First-principles data

| compound | space group | theory | DOS near EF (about ±0.4 eV) [states/eV per atom] |
|---|---|---|---|
| InNb3Ru4 | No. 166 | optB88-vdW | 1.030 |